HSE06-D3(BJ)//r²SCAN+rVV10 with a ωB97M-V cluster correction gives the etch step (*Ge)2(*GeH)GeH + NF2(g) → (*Ge)2(*GeH)Ge• + NHF2(g) (NF2• taking H) on Ge(100)-(2×1), with one H on each dimer atom (1.28 nm² cell) (remark: r2SCAN+rVV10 missed its lab check on barriers; semilocal DFT tends to lower or remove radicals' barriers) a forward barrier from the adsorbed state of 0.52 eV, an E_TS (relative to separated reactants) of 0.40 eV, a reverse barrier height measured from the adsorbed product state of 0.82 eV and an overall energy barrier (largest increase from any state to a subsequent one, including desorption) of 0.52 eV.
ωB97X-D3(BJ) gives the transition state of the gas-phase ligand exchange Cu(dmap)2 + AlCl3 → Cu(dmap)Cl + Al(dmap)Cl2 (doublet path; dmap: 1-dimethylamino-2-propoxide) a breaking Cu–N bond length of 2.02 Å, a Mayer bond order of the breaking Cu–N bond of 0.81, a breaking Al–Cl bond length of 2.27 Å, a Mayer bond order of the breaking Al–Cl bond of 0.62, a r_Cu–Cl (forming bond) of 2.28 Å and a Mayer bond order of the incipient Cu···Cl bond of 0.66.
r²SCAN on HSE06 geometries predicts that the aluminum-lanthanum pair (Al(Si)–La(Hf)) in zircon-type HfO4Si (charge -1, spin 1/2, about C1 symmetry, nucleus: O with 1 Al at 1.75 Å and 2 Hf at 2.05 to 2.80 Å, with the most spin) (remark: in a test radical the isotropic part was over 25% off the all-electron value) has a ¹⁷O A_iso of -78.6 MHz and an anisotropic part b of the ¹⁷O hyperfine interaction (A∥ = a_iso + 2b) of -101 MHz.
optB88-vdW//rev-vdW-DF2 gives Ir(CH2CHCH) on Al/Ir-terminated IrAl(110) with 5.9 preadsorbed Al(CH3) per nm² (lateral cell area: 1.02 nm²) (remark: the same calculation in rev-vdW-DF2 missed its lab check on clean surfaces; the layer rearranges into a higher form than its reference, and a lower one may exist; an adsorbed state may be short-lived) a reaction energy of formation from solid iridium, gaseous CH4 and gaseous H2 of 2.93 eV and a ΔE_ads relative to the clean surface (positive = weaker adsorption) of -0.62 eV.
r²SCAN + T-matrix and Boltzmann transport gives nitrogen on the selenium site (N(Se)) in sphalerite SeZn (charge -1, defect conc. 1E20 cm-3, w/o free-carrier scattering) (remark: this method missed its lab check on dopants that give free carriers; the defect's scattering is probably a little low) a lattice thermal conductivity reduction at 300 K of 20 % and a defect contribution to the thermal resistivity at 300 K of 13 m K/kW.
HSE06 predicts that gallium on the silicon site near the interface of Si3N4 on polar-face GaN (amorphous Si3N4 on GaN(0001) (Ga face), interface no. 1, 2.6 Å from the interface into the Si3N4, site with 4 N nearest neighbours) (remark: one site in one model; the glass itself may hold the carrier; the defect moves or rebonds away from this site; this method missed its lab check) has a 0/-1 CTL relative to the GaN VBM of 0.82 eV, a trap level (0/-1) below E_C of GaN of 2.39 eV, a 0/-1 trap level above the valence band edge of amorphous Si3N4 of 0.37 eV and a conduction band minimum of amorphous Si3N4 minus the (0/-1) charge transition level of 4.08 eV.
PBEsol gives the band of the O-H stretch of weakly hydrogen-bonded OH bonded to Hf and Si (one mode per cell) at the reacting site after the step Al-O-H* + HfCl4 → Al-O-HfCl3* + HCl (earlier: AlMe3 monomer binds at O-H and loses Me as CH4, then H2O replaces the grafted group's Me with OH, releasing CH4 (twice)) on alpha-cristobalite SiO2 (101) surface carrying 4.9 × 10¹⁴ single silanols/cm² (A_cell = 1.6 nm²) (remark: such values missed their lab check in r2SCAN+rVV10; the product may have lower forms) a wave number (harmonic) of 3199 cm⁻¹.
PBEsol gives the band of the skeletal bend at N bonded to two C and two Ir (mixed with the antisymmetric Ir-N stretch of N bonded to two C and two Ir; skeletal bend at Ir bonded to 9 Ir and N; the 2nd highest in wavenumber of 3 such; one mode per cell) at the reacting site before the step SiMe3* → SiMe2* + Me* (earlier: SiMe3(NMe2) dissociates at its bond to NMe2) on bare Ir(111) surface (A_cell = 1.0 nm²) (remark: not checked against measurements) an out-of-plane IR intensity per cell of 0.0 km/mol.
r²SCAN+rVV10 predicts that the reaction Ga-O + H2O → Ga-OH + H-O of one molecule with one Ga-O bond in InGaZnO4 with an amorphous structure (at a representative 1.84 Å Ga–O bond, with the attacked Ga coordinated by 4 O, and the leaving O by 2 Ga and 1 Zn at 115° and 122° to that bond) (remark: barely checked against measurements; a learned potential made the glass; other bonds change too; probably about 0.2 eV too low, to judge by coupled cluster on molecules; the search is unsure in glasses with a metal; the attacked bond doesn't fully break; a higher saddle may lie on the way) has a relative TS energy ΔE_TS (w.r.t. the gas-phase reactant and guest-free glass) of 1.49 eV.
HSE06 on r²SCAN geometries gives an O atom (bonded to 2 Ga and 1 Zn; 3.70 Å from the defect) at an O vacancy holding one H (charge +1; as H on metal; the missing O was bonded to 3 Ga; nearest metals Ga at 1.8 Å, Ga at 2.3 Å, Ga at 3.1 Å, Zn at 3.1 Å and Ga at 3.5 Å) in gallium zinc oxide (amorphous, 5 Ga per 1 Zn) (remark: such values missed their lab check; a learned potential made the glass) a C_Q (e²qQ/h) of ¹⁷O of 6.65 MHz.
PBEsol gives bulk diffusion of Ni in Cu (remark: the same calculation in r2SCAN missed its lab check) a diffusion activation energy Q, including any defect formation of 2.38 eV.
harmonic transition-state theory on rev-vdW-DF2 gives chd* → cyclo[CH2CHCHCHCHCH]* + H* on the (110) facet of Mo precovered with 5.3 Br per square nanometre (1.12 nm² cell, chd: 1,3-cyclohexadiene) (remark: this method missed its lab check on clean surfaces' barriers; the layer rearranges into a higher form than its reference, and a lower one may exist; may be too fast, as any rise to the separated fragments isn't counted) a log10 of the forward rate constant in s⁻¹ at 200 °C of 11.8, a log10 of the forward rate constant in s⁻¹ at 300 °C of 12.1 and a log10 of the forward rate constant in s⁻¹ at 400 °C of 12.3.